First-principles data

revTPSS gives CeIn3 (space group Pm-3m) a spin contribution to the Ce magnetic moment of 0.77 Bohr magnetons. In experiments on it, the ordered moment is 0.65 μB (AuCu3 type, for Ce).